Calculated properties

At the DFT-r2SCAN level, monoclinic MgZnSi2N4 [Pc] (remark: doubtful: it includes the strain energy of another functional's geometry) shows an energy of mixing from MgSiN2 and ZnSiN2 in the Pna21 structure of -2.711 meV/atom.